First-principles data

Calculations on TlCdRhCl6 in P312 (-0.5% biaxial strain in the (10-10) plane) with SCAN+rVV10 yield an atomic volume of 27.4 A^3/atom.
Calculations on the titanium platinum silicide TiPtSi in F-43m with vdW-DF-cx (remark: doubtful: it includes the strain energy of another functional's geometry) yield a formation energy per atom of -0.94 eV atom⁻¹.
Calculations on CaSrNF in R3m with DD-r2SCANH yield a calculated minimum direct band gap of 3.398 eV.
Calculations on Sr2In2Si2PN5 in P1 with vdW-DF2 yield an electron band mass of 0.33 m_e.
Calculations on SnPbGe3Si3 in Pm with GGA-PBEsol yield an a of 5.870 Å, a unit-cell parameter b of 4.105 Å, a length of lattice vector c of 8.229 Å, a mass density of 5.260 g cm⁻³, an avg. NN distance rNN of 2.470 Å and a conventional unit-cell parameter β of 90.28 °.
With HSE, we obtain for MgZn5Se6 in P3m1 a calculated minimum direct band gap of 2.515 eV.
Calculations on the rubidium potassium indium bromide Rb2KInBr4 in P2/m (uniaxial [001] strain of +2%) with HSE yield a calculated electronic band gap of 3.91 eV.
With HISS+SOC, we obtain for Al2ZnGeO6 in R3 a calculated minimum direct band gap of 7.033 eV.
With SevenNet-0 (machine-learned potential), we obtain for Mn3HgS3Te in Pmm2 (remark: not the ground state) an atomic volume of 25.5 A^3/atom.
With r²SCAN, we obtain for CO2 in C2 (-1% biaxial strain in the (001) plane) a lowest optical phonon frequency at Γ (imaginary shown as negative) of 154.3 cm⁻¹, an average ε∞ of 2.695 and a long-wavelength refractive index n∞ averaged over polarisation directions of 1.642. In experiments on unstrained CO2 (solid, Pa-3), the refractive index is 1.41 (at 589 nm).
Calculations on La3YIn4O12 in Pm with GGA-PBEsol yield a polycrystalline longitudinal sound velocity of 5.741 km/s, a polycrystalline shear wave velocity of 2.867 km/s and a Debye temperature ΘD from the average sound velocity of 400.7 K.
Calculations on Mn3Ge in I4/mmm (-0.5% biaxial strain in the (100) plane) with PBEsol+DMFT (remark: not the ground state) yield a largest screened d-shell local moment in the paramagnetic phase of 1.997 μB and a max. instantaneous d moment of 2.616 μB.